Calculated properties

Compound, Symmetry, System, Theory, Remark, Result
U2SbN2, P-3m1, "S substituting for Sb, 1 in 6", HSE06, -, net spin moment of the cell 19.44 μB; largest spin moment on one atom 1.409 μB
orthorhombic La4Ni3CO7, Cmme, small pair separation, r2SCAN, -, density of states within about 0.4 eV of the Fermi level 0.155 states/eV per atom; spin polarisation near the Fermi level -23.79 %; net spin moment of the cell 7.635 μB; largest spin moment on one atom 0.917 μB; interaction energy of the pair (negative for attraction) -0.096 eV
V2GaC MAX phase, -, "(11-20) slab, 5.8 Å thick", r2SCAN+SOC, -, work function 3.90 eV
CaFeNiAs2, I-4m2, -, r2SCAN, not the ground state, volume 17.0 Å³/atom